DFT results

Q: What does PBEsol give for rhombohedral ordered Hg0.5Zn0.5Se [#160]?
A: The atomic volume is 26 A^3/atom.

Task: estimate the HSE06 result for trigonal ZnCd5S6 [#156] (-1% (0001) biaxial strain).
Answer: calculated E_g (direct) 2.328 eV

Task: estimate the PBE result for tetragonal La2MgO4 [#139] (+1.6% (001) biaxial strain).
Answer: strain energy E_s 5.033 meV atom⁻¹ and mean biaxial stress (tension positive) 3.575 GPa

Task: estimate the MACE-MPA-0 (machine-learned potential) result for tetragonal SnPbS2 [#123].
Answer: atomic volume 26 A^3/atom

Task: estimate the LDA result for a freestanding sheet of Sb3InSe2Te4 (in-plane uniaxial ε = +1.5%, ⊥ shortest lattice translation, other dimensions kept constant) (remark: doubtful).
Answer: VBM depth below vacuum 5.3 eV

Task: estimate the vdW-DF-cx result for wurtzite LiF [#186].
Answer: lowest optical phonon frequency at Γ (imaginary shown as negative) 158.3 cm^-1

Task: estimate the PBEsol result for orthorhombic CoBaF4 [#36] (-0.5% (001) biaxial strain).
Answer: net magnetization 0.5 Bohr magnetons per atom

Q: What does LDA give for a freestanding sheet of InS?
A: The calculated VBM–CBM gap is 1.9 eV.

Task: estimate the LDA result for 1T-PdTe2.
Answer: near-Fermi-level density of states (DOS, window half-width ≈ 0.2 eV) 0.477 states/eV per atom

Task: estimate the PET-OMAD-S (machine-learned potential) result for orthorhombic ordered Hf0.5Zr0.5TaW [#51].
Answer: lowest optical phonon frequency at Γ (imaginary shown as negative) 83.01 cm^-1

Task: estimate the r2SCAN result for orthorhombic Ti2Zr3HfN6 [#38].
Answer: formation energy from the elements -1.9 eV per atom

Q: What does HSE06@PBE give for BaWO4 [I41/amd]?
A: The calculated E_g (direct) is 6.280 eV.